DFT results

GFN1-xTB (tight binding) gives Co2PtNiSi4 [Pm] (+6.75% shear strain between [100] and [010]) (remark: doubtful: it relaxed to a cell whose proportions differ from the given one's by over 8%) an E_strain of 10.06 meV atom⁻¹ and a stress in shear of 3.455 GPa.